Simulation summary

Zn substituting for In in InBr (Cmcm) (1 in 12) was studied in PBEsol, where its lattice constant a equals 4.562 Å, its lattice constant b equals 12.00 Å, its lattice constant c equals 4.260 Å, its mean distance from the doped site to its 9 nearest neighbours equals 3.201 Å and its change in volume per atom equals -4.143 %.
Within PET-MAD-S 1.6+D3(BJ) (machine-learned potential), BiSbN2F2 (#15) (remark: without LO-TO splitting) is found to have a highest zone-center phonon of 712 cm-1.
Within PET-MAD-S 1.6+D3(BJ) (machine-learned potential), a 2D slab of BiSbTe3 (#160) (1 layer) is found to have a formation energy of -0.2 eV/atom.
The (110) surface of chalcopyrite AgInS2 (I-42d) (8.2 Å film) was studied in PBEsol+D3 (remark: doubtful: it includes the strain energy of another functional's geometry), where its surface energy equals 0.7 J/m2.
Within PBEsol, MoSn3O8 (#65) is found to have a bulk modulus of 188 GPa.
A 2D slab of In5GaTe6 was studied in PBE (remark: doubtful: it includes the strain energy of another functional's geometry), where its formation energy equals -0.3 eV/atom.
RuNiGaAl (#99) was studied in PET-OMat-S (machine-learned potential), where its shear modulus (Hill average) equals 81.92 GPa, its Young's modulus (Hill average) equals 211.5 GPa, its elastic constant C11 equals 246.8 GPa, its elastic constant C12 equals 130.7 GPa, its elastic constant C13 equals 120.6 GPa and its elastic constant C33 equals 280.5 GPa.
Ga substituting for Al in RuNiAl2 (Fm-3m) (1 in 16) was studied in PBE+rVV10L, where its density of states within about 0.4 eV of the Fermi level equals 0.367 states/eV per atom.
A sheet of InGaSeTe (R3m) (3 layers) was studied in PBE+D3(BJ) (remark: doubtful), where its electron affinity equals 5.0 eV.
Si substituting for Ga in rhombohedral LaGaO3 (R-3c) (1 in 6) was studied in PET-OMat-S+D3(BJ) (machine-learned potential), where its substitution energy equals -1.5 eV.
a hcp Co(10-10) slab (10.6 Å film) was studied in PBEsol, where its magnetic moment equals 1.6 μB/atom.
Within LDA, a MnVSi2(100) slab (#4) (4.6 Å film) (remark: doubtful: it includes the strain energy of another functional's geometry) is found to have a surface energy of 2.3 J/m2.
Within PET-OMat-S (machine-learned potential), a neutral Hf vacancy (site 2 of 2) in Hf5ZrN6 (#157) (36-atom cell, from the pure elements) is found to have a formation energy of 3.6 eV.
Within r²SCAN, a TaNb4Ru5(100) slab (#12) (13.2 Å film) is found to have a density of states within about 0.2 eV of the Fermi level of 0.633 states/eV per atom.
Within PBEsol, a neutral Co vacancy in Ru2CoNiAl4 (#166) (32-atom cell, from the pure elements) is found to have a formation energy of 1.8 eV.
Within HSEsol, a neutral Pb vacancy in Pb2ZrTiO6 (Pmm2) (30-atom cell) is found to have a calculated gap between filled and empty levels of 2.095 eV.